Calculated properties

With r²SCAN+rVV10, we obtain for an unsupported 6-cation-layer (111) slab cleaved from ferroelectric o-HfO2 (Pca21) (polar axis along c, clean surfaces) (remark: not checked against measurements; the k-mesh can miss a band edge) an electron affinity χ of the positively poled surface, referenced to the bulk conduction band minimum of 1.07 eV and a bulk-based EA of the negatively polarized surface of 3.79 eV.
With r²SCAN+rVV10, we obtain for a substrate-free Hf0.5Zr0.5O2 film 6 cation layers thick, cut parallel to the (110) plane of the tetragonal P42/nmc crystal (alternating Hf/Zr planes, 2 F substituting for each of 1 O per 26 Å² per side, indexed to a 3.6 × 3.6 × 5.2 Å cell) (remark: not checked against measurements; it may have no barrier to the lower form; only metastable; the k-mesh can miss a band edge) a χ (from bulk CBM, face with higher E_vac) of 3.81 eV and an electron affinity from the bulk CBM at the surface with the lower vacuum level of 3.74 eV.